Computed values

We ran DFT-HSE06 on Ca6Ga2O in Fm-3m and found that its electronic density of states near the Fermi level (within about 0.2 eV) is 0.888 states/eV per atom, its elastic stiffness constant C11 is 12.36 GPa, its elastic stiffness constant C12 is 48.59 GPa and its elastic stiffness constant C44 is 36.75 GPa.
When Au2In5 in No. 12 is calculated with DFT-PBEsol, the electronic density of states near the Fermi level (within about 0.2 eV) is 0.403 states/eV per atom.
When Mn4HgGaC2 in No. 187 (FM spin arrangement) is calculated with DFT-r2SCAN (remark: doubtful), the E_f is -0.11 eV atom⁻¹.
We ran vdW-DF-C09 on CuAu3Ag2In4Sn2 in Pmm2 (remark: doubtful: the k-mesh, or the interpolation on it, may be too coarse) and found that its electronic density of states near the Fermi level (within about 0.4 eV) is 0.395 states/eV per atom.
We ran HSEsol on infinite-layer YNiO2 in P4/mmm and found that its calculated band-gap energy is 0.00 eV.
When Ni5Cu2 in No. 71 is calculated with DFT-HSE06, the electronic density of states near the Fermi level (within about 0.2 eV) is 0.239 states/eV per atom, the electron spin polarization in an energy window around EF is -17.56 % and the maximum local spin moment is 0.964 Bohr magnetons.
We ran DFT-PBEsol on Fe3SnCd2 in No. 123 and found that its calculated band-gap energy is 0.00 eV.
We ran PBEsol+DMFT on MnFe2CoNi in No. 42 (uniaxially strained by +1% along [010]) and found that its largest persistent d-electron local moment in the paramagnet is 1.756 Bohr magnetons and its maximum instantaneous local moment of a d shell is 2.436 Bohr magnetons.
When C6H22Br4N2Sn in No. 2 is calculated with HSE06+D3(BJ) (remark: doubtful), the directionally averaged hole effective mass (harmonic mean) is 2.929 m_e.
We ran DFT-PBEsol on ScAgSnS4 in No. 74 and found that its E_f is -0.93 eV atom⁻¹.
When CoPt4Ni2Cu in No. 99 is calculated with DFT-HSE06, the net magnetic moment μ is 0.72 μB/atom.
We ran DFT-PBEsol on HfSb in No. 160 and found that its E_f is -0.43 eV atom⁻¹.